First-principles data

| crystal | system | functional | remark | overall barrier (largest rise from any state to a later one, desorption included) [eV] |
|---|---|---|---|---|
| Al(111) bearing 3.6 terrace Cl per nm² | etch step *AlCl + *Cl → AlCl2(g) (the Al is an adatom, and takes Cl from the terrace), 1.10 nm^2 surface supercell | r2SCAN+rVV10 | not checked against measurements; another form of the site takes a further ligand with no barrier; other bonds change too; the open-shell product is less sure; the saddle may be that of another motion | 2.19 |